Calculated properties

Calculations on the gas-phase reaction SiH2I2 + NH3 → SiH2I(NH2) + HI with PBE0-D3(BJ) (remark: not checked against measurements; the saddle lies below the separated products; the barrier from the reactants' complex may be much higher) yield a single-step enthalpy barrier at 298 K from separated reactants of 6.8 kJ mol⁻¹ and an activation entropy at 298 K and 1 bar for a single step, relative to separated reactants of -142 J/(mol K).
With r2SCAN+rVV10, we obtain for Hf(OiPr)4 adsorbed on bare TiN(100) (coverage 0.56 per nm², intact) a shortest interfacial O-Ti bond, adsorbate O to substrate Ti of 2.16 Å, a shortest interfacial Hf-N bond, adsorbate Hf to substrate N of 1.98 Å, a largest Hf-O bond length change upon adsorption of 0.157 Å and a largest C-O bond length change upon adsorption of 0.016 Å.
Calculations on interstitial H near the interface of HfO2/SiO2 on Si(001) (0.7 Å into the Si from interface 1, the upper (001) face of Si against SiO2, bonded to 2 Si at charge +1, bonded to 1 Si at charge -1) with DFT-r2SCAN (remark: one site in one model; the same calculation in HSE06 missed its lab check) yield a (+1/-1) charge transition level above the Si VBM of 0.66 eV.
Calculations on an O atom (neighbours Ga at 1.86 Å (which has 4 O), Zn at 1.98 Å (4 O), Zn at 2.24 Å (4 O), In at 2.25 Å (5 O); 2.43 Å from the defect) at an O vacancy (charge +2; the missing O was bonded to 2 In, 1 Ga and 1 Zn; nearest metals Ga at 2.1 Å, In at 2.4 Å, Zn at 2.6 Å, In at 2.8 Å and Zn at 3.2 Å) in amorphous InGaZnO4 (1 eV broadening, energy scale calibrated to ZnO's measured peak) with LAK with a full core hole on r2SCAN geometries (remark: such values missed their lab check; a learned potential made the glass; includes a lasting rearrangement of the glass) yield a leading-edge position of the O K-edge XAS at σ_abs = 0.25 Mb of 531.89 eV, an O K-edge XAS centroid (528–548 eV) of 538.20 eV, a X-ray absorption peak energy E_p (O K edge, 1st of 3 peaks) of 534.6 eV, an O K-edge XAS peak position (peak 2 of 3) of 540.9 eV and an energy position of peak 3 of 3 in the O K-edge absorption spectrum of 544.5 eV.